Calculated properties

a free-standing (001) film of 4 cation layers cut from polar orthorhombic (Pca21) ZrO2 (polar axis c, bare, faces named by its polarization as cut) was studied in r2SCAN on r2SCAN+rVV10 geometries (remark: not checked against measurements), where its bulk energy difference ΔE, parent phase minus monoclinic (P21/c) phase equals 50.0 meV per cation.

Within LDA on r2SCAN+rVV10 geometries, a free-standing (101) film of 8 cation layers cut from polar orthorhombic (Pca21) HfO2 (polar axis c, with 3 × (O replaced by 2 F) on each face per 36 Å² cell) (remark: not checked against measurements) is found to have a bulk energy difference ΔE, parent phase minus monoclinic (P21/c) phase of 48.6 meV per cation.

a free-standing (101) film of 8 cation layers cut from polar orthorhombic (Pca21) Hf0.5Zr0.5O2 (polar axis c, Hf and Zr in alternate planes, with 3 H2O taken up on each face per 37 Å² cell) was studied in PBEsol on r2SCAN+rVV10 geometries (remark: not checked against measurements), where its bulk energy difference ΔE, parent phase minus monoclinic (P21/c) phase equals 55.2 meV per cation.